DFT results

| Compound | Symmetry | Method | Remark | Enthalpy of formation [eV/atom] |
|---|---|---|---|---|
| monoclinic Ta2SiGe3 | C2, #5 | AM05 | doubtful: it includes the strain energy of another functional's geometry | -0.33 |
| tetragonal Ba3SiO5 | I4/mcm, #140 | hybrid DFT (HSE06) | - | -3.02 |
| C6H21BN3P | Cc | HSE06+D3(BJ) | - | -0.19 |
| trigonal W3TiC2Ge2 | P3m1, #156 | hybrid DFT (HSE06) | - | -0.15 |
| trigonal Pt2Cu7 | P-31m, #162 | mBEEF | doubtful: it includes the strain energy of another functional's geometry | -0.09 |
| MnZn7 | R-3m | SevenNet-0 (machine-learned potential) | - | 0.01 |
| orthorhombic Ge2H6Cl5SeTa | Cmc2_1, #36 | r2SCAN+D3(BJ) | - | -0.65 |
| orthorhombic Ta2Nb2Ir5 | Immm, #71 | DFT (r2SCAN) | - | -0.60 |